{"formula": "cubic LaAcF6 (lanthanum actinium fluoride)", "sg": "Pm-3, No. 200", "xc": "r2SCAN", "static ε_r": 27.3}
{"formula": "tetragonal Ca(SCN)2 (calcium thiocyanate)", "sg": "P-42_1m, No. 113", "xc": "r2SCAN", "static ε_r": 8.6}
{"formula": "RaHfS3", "sg": "P63/mmc", "xc": "r2SCAN+rVV10", "static ε_r": 42.0}
{"formula": "alpha-lead(II) fluoride", "xc": "r2SCAN", "static ε_r": 40.0, "measured": "PbF2 (phase not stated): static permittivity = 26.3 (298 K)"}
{"formula": "tetragonal CuGaI4 (copper gallium iodide)", "sg": "I-4, No. 82", "xc": "r2SCAN+rVV10", "static ε_r": 6.2}
{"formula": "hexagonal SrHgO2 (strontium mercury oxide)", "sg": "P6_3/mmc, No. 194", "xc": "HSE06", "static ε_r": 6.8}
{"formula": "monoclinic LuOAt", "sg": "C2/m, No. 12", "xc": "r2SCAN+D4", "static ε_r": 11.7}
{"formula": "orthorhombic NaAlF4 (sodium tetrafluoroaluminate)", "sg": "Pnc2, No. 30", "xc": "r2SCAN", "static ε_r": 6.3}